First-principles data

Crystal, Case, Functional, Remark, "200 °C forward rate constant, log10(k/s⁻¹)", "300 °C forward rate constant, log10(k/s⁻¹)", "400 °C forward rate constant, log10(k/s⁻¹)"
the reaction Ru(cod)(CO)3* → Ru(cod)(CO)2* + CO* on Ru(0001) precovered with 1.3 cod per nm², "1.59 nm² cell, cod: 1,5-cyclooctadiene", harmonic transition-state theory on RPBE//rev-vdW-DF2, "an adsorbed state may be short-lived; no saddle, as the path falls straight to the products; may be too fast, as any rise to the separated fragments isn't counted", 13.0, 13.1, 13.1